Computed values

Compound; Case; Theory; Remark; Result
Si(001)-(2×1) with SB steps lacking rebonded edge atoms and H passivation away from the reaction site; reaction CH3* + H* → CH4(g) (recombinative desorption) at two neighbouring atoms of a step's edge (Si-CH3 and Ge-H), periodic surface cell, 4.73 nm²; transition-state theory on rev-vdW-DF2//r2SCAN+rVV10; "r2SCAN+rVV10 missed its lab check on barriers; a spin crossing wasn't calculated; a state with two lone dangling bonds may have a lower, spin-polarized form"; "lg(k/s⁻¹) at 400 °C -5.1; lg(k/s⁻¹) at 600 °C -0.9; lg(k/s⁻¹) at 800 °C 1.7; lg(k/s⁻¹) at 1000 °C 3.5"
stepped H-covered Si(001)-(2×1) with SB steps of the rebonded type; reaction H* + H* → H2(g) (recombinative desorption) at two neighbouring rebonded atoms at a step's foot (Si-H and Si-H), periodic surface cell, 4.73 nm²; transition-state theory on RPBE//r2SCAN+rVV10; r2SCAN+rVV10 missed its lab check on barriers; "lg(k/s⁻¹) at 400 °C -1.6; lg(k/s⁻¹) at 600 °C 2.0; lg(k/s⁻¹) at 800 °C 4.3; lg(k/s⁻¹) at 1000 °C 5.9"
α-cristobalite SiO2(101) with single silanols (one OH per surface Si) at 4.9 per nm²; "reaction O-SiH3* + H2O2 → O-SiH2(OOH)* + H2 (co-reactant's ligand exchange; following O-H* + SiH3(NiPr2) → O-SiH3* + HNiPr2; the grafted Si is bonded to one O of the surface), periodic surface cell, 1.63 nm²"; transition-state theory on RPBE//r2SCAN+rVV10; "r2SCAN+rVV10 missed its lab check on barriers; a lower path may exist"; "log10 of the rate constant in s⁻¹ from the adsorbed state at 300 °C -0.7; log10 of the rate constant in s⁻¹ from the adsorbed state at 400 °C 1.0"